First-principles data

compound  space group  functional  remark  energy of mixing from Mg4La2PtLi and In4La2PtLi in the Amm2 structure [meV/atom]
Mg3InLa2PtLi  Cm  HSE  doubtful: it includes the strain energy of another functional's geometry  -10.78